{"compound": "MgCoGe2O6", "space_group": "C2/c", "method": "HSE06 hybrid DFT", "calculated E_gap [eV]": 3.18}
{"compound": "YPd2Cu2Ag", "space_group": "Imm2", "method": "r2SCAN meta-GGA", "shear modulus G [GPa]": 53, "E [GPa]": 139}